First-principles data

bare TiN(100) versus amorphous Si3N4 with 4.3 NH2 and 4.3 NH per nm², initial uptake of tricarbonyl(1,3-cyclohexadiene)ruthenium after the inhibitor butanal (100 Pa; a full layer wherever it stays), precursor at 10 Pa by transition-state theory on optB88-vdW//r2SCAN+rVV10 (no better than guessing on published processes) (remark: r2SCAN+rVV10 missed its lab check on sticking probabilities; first steps on ideal surfaces, not a film's selectivity; one patch of a glass that a learned potential made; the slab has a lower form; this approach missed its lab check on selectivity; uptake on TiN(100) may be too low) → log10(rate on TiN(100) / rate on Si3N4) at 150 °C -42.2, log10(rate on TiN(100) / rate on Si3N4) at 250 °C -34.5, log10(rate on TiN(100) / rate on Si3N4) at 350 °C -29.3